DFT results

ωB97M-V/SMD//B3LYP-D4 run on reaction in which water breaks the Si-Br bond of aqueous SiH3-Br, 3 further explicit waters, in pure water, associative path (remark: this method missed its lab check; no saddle was found, so a constrained structure stands in for it) finished: Eel(TS1, Si-O formation) − Eel(separated reactants) = -12.7 kJ/mol